Formula; Symmetry; System; Theory; Remark; Result
InGaZnO4 (amorphous, low density, 5.53 g/cm³); -; "In atom (bonded to 6 O; 3.02 Å from the defect) at interstitial H (charge -1; as a hydroxyl; nearest metals Zn at 2.3 Å, In at 2.6 Å, Zn at 2.9 Å, In at 2.9 Å and Ga at 2.9 Å)"; DFT-r2SCAN; "such values missed their lab check, which had only other elements; a learned potential made the glass; metals trap two of the electrons, and in HSE06 such forms are almost never as stable as charge +1"; "quadrupole coupling C_Q of ¹¹⁵In -252 MHz; field-gradient asymmetry η 0.49"
amorphous phase of In-Ga-Zn-O with 1:3:2 cation stoichiometry; -; "Ga atom (neighbours O at 1.82, 1.82 and 1.86 Å; nearest metal Zn at 2.93 Å; 1.79 Å from the defect) at an O vacancy (charge +1; the missing O was bonded to 1 In and 2 Ga; nearest metals Ga at 1.8 Å, Ga at 1.9 Å, In at 2.7 Å, Zn at 3.4 Å and In at 3.5 Å)"; LAK on r2SCAN geometries; "not checked against measurements; a learned potential made the glass; the isotropic part lacks core polarization; this form is never the stable one in HSE06"; "isotropic ⁶⁹Ga hyperfine coupling 805 MHz; principal ⁶⁹Ga hyperfine value (smallest in size) 753 MHz; principal ⁶⁹Ga hyperfine value (middle in size) 756 MHz; principal ⁶⁹Ga hyperfine value (largest in size) 906 MHz"
P-doped silica glass (PSG, atomic P/Si = 1/8, Si32P4O74 supercell); -; one CO2 molecule, at the migration bottleneck of one glass model, inside a ring with 12 Si and 12 O members, centred 2.03 Å from the nearest atom before gas insertion, tightest contact 2.42 Å from guest C to host O; r2SCAN+rVV10; the glass is a bond-switching model; "length of the hop over the barrier 3.9 Å; largest net move of an atom of the glass in the hop over the barrier 0.4 Å; barrier of that single hop from its shallower side (at coarser settings) 0.10 eV; barrier of that single hop from its deeper side (at coarser settings) 1.02 eV"
alpha-ThSi2-type LaSi2; I41/amd; -; RPBE + Boltzmann transport; the same calculation in r2SCAN missed its lab check; "electron mean free path at 295 K, as ρλ over the phonon-limited resistivity (along a) 5.35 nm; electron mean free path at 295 K, as ρλ over the phonon-limited resistivity (along c) 5.40 nm; current-weighted electron mean free path at 295 K (along a) 5.97 nm; current-weighted electron mean free path at 295 K (along c) 5.91 nm"
F-covered amorphous SiO2 (4.1 F nm⁻²); -; band of the antisymmetric Si-F stretch of F bonded to Si (one mode per cell), cell covering 1.5 square nanometres; DFT-PBEsol; "not checked against measurements; one small patch, and a learned potential made the glass"; infrared intensity (per cell, field normal to the surface) 64 km/mol
[Hf(C3H2O4)(OH)3(H2O)]⁻ in aqueous solution; -; "octahedral, singlet, ligand bound by 2 carboxyl O; ligand, in any protonation state: malonate"; ωB97M-V/SMD//B3LYP-D4 with 12 explicit outer waters; -; total intrinsic atomic orbital charge on the outer waters -0.19 e
amorphous phase of In-Ga-Zn-O with 10:1:1 cation stoichiometry; -; "O atom (of a hydroxyl; neighbours In at 2.12 Å (which has 6 O), In at 2.12 Å (5 O); H at 0.992 Å; 0.99 Å from the defect) at interstitial H (charge -1; as a hydroxyl; nearest metals In at 2.6 Å, In at 2.6 Å, In at 2.6 Å, In at 2.7 Å and In at 3.4 Å)"; r2SCAN ΔSCF; "a learned potential made the glass; it may ionize in a larger cell; metals trap two of the electrons, and in HSE06 such forms are almost never as stable as charge +1; without the cell's charged background, about 0.2 eV higher per unit of positive charge"; core-level O 1s binding-energy shift (relative to its element's mean in the defect-free film) 1.09 eV
m-HfO2 (-101) slab in vacuum (P21/c, 8 cation layers); -; 1 HCl adsorbed on each surface per 35 Å² cell; one-shot HSE06 on r2SCAN+rVV10 orbitals and geometries; "not checked against measurements; sensitive to the arrangement of H; the k-mesh can miss a band edge"; "ionisation energy (mean of both faces) 8.73 eV; electron affinity (mean of both faces) 2.99 eV; theoretical band gap (counting any surface states) 5.74 eV"
Cu; Fm-3m, No. 225; cell and coordinates from the r²SCAN meta-GGA; LAK; -; mean Fermi velocity 11.6 ×10⁵ m/s
gas-phase dissociation GeCl3(NHMe)⁺ → GeCl2(NHMe)⁺ + Cl; -; -; ωB97M-V//ωB97X-D3(BJ); not checked against measurements; dissociation energy at 0 K 2.27 eV
otherwise H-covered Si(110); -; reaction CH3* + H* → CH4(g) (recombinative desorption) at two bonded surface atoms (Si-CH3 and Ge-H), 1.25 nm² cell; transition-state theory on rev-vdW-DF2//r2SCAN+rVV10; "r2SCAN+rVV10 missed its lab check on barriers; a higher saddle may lie on the way"; "log10 of the rate constant of crossing the barrier in s⁻¹ (400 °C) -4.4; log10 of the rate constant of crossing the barrier in s⁻¹ (600 °C) -0.4; log10 of the rate constant of crossing the barrier in s⁻¹ (800 °C) 2.2; log10 of the rate constant of crossing the barrier in s⁻¹ (1000 °C) 4.0"
wz-AlN with a cation-site B concentration of 4.17%; -; (0001)-oriented film at +3% biaxial strain, single Al46B2N48 special quasirandom structure; r2SCAN+rVV10; -; "mean Born effective charge of Al (perpendicular to c) 2.54 e; mean Born effective charge of Al (along c) 2.74 e; mean Born effective charge of B (perpendicular to c) 2.47 e; mean Born effective charge of B (along c) 2.28 e; mean Born effective charge of N (perpendicular to c) -2.54 e; mean Born effective charge of N (along c) -2.72 e"
solid Ru(C5H4Me)(CO)2Cl; -; molecular crystal, space group P21/c, 4 formula units per primitive cell; rev-vdW-DF2; "this method missed its lab check on differences between like compounds; this functional's sublimation energies depend on the pseudopotentials"; "static sublimation energy (no vibrations) 103.3 kJ/mol; sublimation enthalpy at 298 K 98.0 kJ/mol; energy to separate the crystal into unrelaxed molecules 104.6 kJ/mol; energy change of a free molecule on relaxing from its shape in the crystal -1.4 kJ/mol"
the reactant complex of the gas-phase reaction MoOF4 + SiH(NH2)3 → MoH(OSi(NH2)3)F4; -; "singlet; second reactant: a molecular model of a hydride on nitride; surface modeled: silicon nitride"; r2SCAN-D4//ωB97X-D3(BJ); not checked against measurements; enthalpy at 298 K relative to the separated reactants -59.8 kJ/mol
Si–Sn bond oxidation by peracetic acid in water (SiF3–SnH3 cluster model of SiGeSn); -; with 3 extra water molecules treated explicitly, 1 mol L⁻¹ etchant, oxidation via a multistep mechanism; PBE0-D3(BJ)/SMD//B3LYP-D4; this method missed its lab check; "Gibbs energy barrier at 25 °C (largest rise from the reactants or any minimum reached first) 34.3 kJ/mol; log10 of the Eyring rate per bond in s⁻¹ (25 °C, 1 mol/L of etchant) 6.8"
gaseous Sn(SMe)4; -; name: tetrakis(methanethiolato)tin; B2GP-PLYP-D3(BJ)//ωB97X-D3(BJ); not checked against measurements; "vertical ionization energy 8.80 eV; adiabatic ionization energy 8.10 eV; adiabatic electron affinity 1.13 eV; anion vertical detachment energy 2.25 eV"
I/Al(110) with 6.7 I atoms nm⁻² adsorbed on the originally clean surface; -; removal of one surface atom as AlI3(g), simulation cell with a 0.90 nm² cross-section parallel to the surface; r2SCAN+rVV10; "not checked against measurements; an upper bound"; removal energy (at the easiest site found, with any ligands taken from the surface) 1.92 eV
Si2H6* → SiH3SiH2* + H* on Mo(110) already carrying 2.9 × 10¹⁴ (CH3)3CN/cm²; -; 1.75 nm² of surface per periodic cell; rev-vdW-DF2; "this method missed its lab check on clean surfaces' barriers; the saddle is mainly another motion than the bond's breaking"; energy of the transition state relative to the gas-phase reactant -0.05 eV
the gas-phase dissociative ionization e⁻ + GaH2(OSiMe3) → GaH2 + OSiMe3⁺ (rearranged) + 2 e⁻; -; -; B2GP-PLYP-D3(BJ)//ωB97X-D3(BJ); not checked against measurements; thermochemical threshold energy at 0 K 10.80 eV
loss of one Cl atom from adsorbed AlCl2 to the Al/Ni-terminated NiAl(110) surface, leaving AlCl* and Cl*; -; -; optB88-vdW//rev-vdW-DF2; this method puts whole depositions too far uphill; reaction energy (each species adsorbed separately) 0.46 eV
bare (0001) face of ruthenium; -; "reaction [C4H9S]* + Ru(dmpd)2 → dmpd* + [C4H9S]Ru(dmpd) (Ru(dmpd)2 = bis(2,4-dimethylpentadienyl)ruthenium) at a full inhibitor layer of butanethiol (bound by BuSH → C4H9S* + ½ H2; 5.7 per nm²), cell footprint 1.57 nm²"; rev-vdW-DF2//r2SCAN+rVV10; "not checked against measurements; a surface atom is drawn up, over an unknown barrier; an inhibitor lifts off the surface, over an unknown barrier; from a constrained structure, not a true saddle"; "transition-state energy (relative to the separated reactants) 7.42 eV; activation barrier (from the adsorbed state) 7.90 eV"
SiO2 on polar GaN surfaces; -; "interstitial H (charge -1; 2.0 Å into the GaN from the interface at the N face (000-1) of GaN; nearest its centre are H at 0.0 Å, Ga at 1.7 Å and Ga at 1.8 Å) in a stack"; PBEsol on HSE06 geometries; "atoms' shifts narrowly missed their lab check; one small model of the interface"; "initial-state N 1s binding-energy shift caused by the defect (mean over 2 atoms 2.4 Å from the defect's centre, the 2nd highest in value of 3 sorts there) -0.81 eV; initial-state N 1s binding-energy shift caused by the defect (one atom 2.4 Å from the defect's centre, the highest in value of 3 sorts there) -0.50 eV; initial-state Ga 2p binding-energy shift caused by the defect (one atom 2.6 Å from the defect's centre) -0.42 eV; initial-state Ga 2p binding-energy shift caused by the defect (one atom 2.7 Å from the defect's centre) -0.41 eV; initial-state Ga 2p binding-energy shift caused by the defect (one atom 2.8 Å from the defect's centre) -0.39 eV; initial-state Si 2p binding-energy shift caused by the defect (one atom 3.6 Å from the defect's centre) -0.59 eV"
wz-GaN with a cation-site La concentration of 16.7%; -; single-domain (0001) epitaxial film, -1% biaxial strain, alloy modeled by one Ga40La8N48 SQS; r2SCAN+rVV10; not checked against measurements; "elastic constant C11 272 GPa; elastic constant C12 140 GPa; elastic constant C13 109 GPa; elastic constant C33 299 GPa; elastic constant C44 63 GPa"
Zr; P63/mmc, No. 194; O interstitial migration, along the axis of minimum mobility, little anisotropy; RPBE + harmonic transition-state theory on rescaled r2SCAN geometries and vibrations; the same calculation in r2SCAN missed its lab check on diffusivities; "log10 of the diffusivity in m²/s (100 °C) -29.5; log10 of the diffusivity in m²/s (400 °C) -19.1; log10 of the diffusivity in m²/s (800 °C) -14.3; activation energy of diffusion (Arrhenius slope at 400 °C) 1.73 eV; log10 of the diffusion prefactor D0 in m²/s (400 °C) -6.1"
Ba–Tl pair (neutral atoms, isolated); -; lowest state found, classical two-body scattering using the repulsive portion of V(R), COM collision energy; scalar-relativistic CCSD(T); not checked against measurements; "momentum-transfer cross section (at 100 eV) 6.37 Å²; momentum-transfer cross section (at 300 eV) 4.08 Å²; momentum-transfer cross section (at 1000 eV) 2.37 Å²; momentum-transfer cross section (at 3000 eV) 1.32 Å²"
gas-phase dissociative ionization e⁻ + SiBr(NMe2) → Si(NMe2) + Br⁺ + 2 e⁻; -; -; PBE0-D3(BJ)//ωB97X-D3(BJ); not checked against measurements; thermochemical threshold energy at 0 K 15.54 eV
the reaction (Cp)* → cyclo[CCHCHCHCH]* + H* on Si-terminated MnP-type RhSi(011) (axes b < a < c); -; -; optB88-vdW//rev-vdW-DF2; not checked against measurements; reaction energy (each species adsorbed separately) 0.28 eV
BOH(ads) on W(110); -; -; r2SCAN+rVV10//rev-vdW-DF2; the same calculation in rev-vdW-DF2 missed its lab check; formation energy (against BH3(g), H2O(g) and H2(g)) -2.76 eV
Br–I pair (neutral atoms, isolated); -; state: lowest found, energy reference: free atoms; scalar-relativistic Hartree-Fock; not checked against measurements; "interaction energy (1.3 Å apart) 73.23 eV; interaction energy (1.4 Å apart) 49.74 eV; interaction energy (1.5 Å apart) 33.29 eV; interaction energy (1.6 Å apart) 21.84 eV; interaction energy (1.8 Å apart) 8.543 eV; interaction energy (2 Å apart) 2.518 eV"
amorphous phase of In-Ga-Zn-O with 5:1:3 cation stoichiometry; -; "O atom (bonded to 3 In and 1 Zn; 2.62 Å from the defect) at an O vacancy (charge 0; the missing O was bonded to 2 In, 1 Ga and 1 Zn; nearest metals Ga at 1.7 Å, Zn at 1.7 Å, In at 2.5 Å, In at 3.0 Å and Ga at 3.5 Å)"; LAK on r2SCAN geometries; "such values missed their lab check; a learned potential made the glass; the sign means little, as η is near 1"; quadrupole coupling C_Q of ¹⁷O -1.99 MHz
gaseous LaS; -; name: lanthanum monosulfide; ωB97M-V//ωB97X-D3(BJ); -; "La 6s share of the extra electron's orbital in the relaxed anion 83 %; La 5d share of the extra electron's orbital in the relaxed anion 6 %; share of the extra electron's orbital in the relaxed anion that lies outside the free atoms' occupied shells 10 %; root-mean-square radius of the extra electron's orbital in the relaxed anion 2.8 Å"
reaction Mo(C6H6)(CO)2(g) + e⁻ → Mo(CO)2⁻(g) + C6H6(g); -; -; ωB97M-V//ωB97X-D3(BJ); not checked against measurements; thermochemical threshold energy at 0 K 1.87 eV